Calculations on Co at the Σ3 (111)[1-10] symmetric tilt grain boundary in fcc Ir (substituting for Ir on the boundary plane, one solute atom per 0.77 nm²) with DFT (r2SCAN) (remark: this method missed its lab check) yield a segregation energy from substitutional solution in bulk iridium (negative when the solute is bound) of -0.11 eV.